DFT results

## C7H14ClNS2Sn [#2]
r²SCAN + spin-orbit coupling results
r²SCAN energy gap with spin-orbit interaction: 3.74 eV

## K5O2Cl [#140]
r²SCAN + spin-orbit coupling results
r²SCAN energy gap with spin-orbit interaction: 1.46 eV

## C11H15NO [#2]
r²SCAN + spin-orbit coupling results
r²SCAN energy gap with spin-orbit interaction: 4.19 eV

## MnC5O5I [Cmcm]
r²SCAN + spin-orbit coupling results
r²SCAN energy gap with spin-orbit interaction: 2.61 eV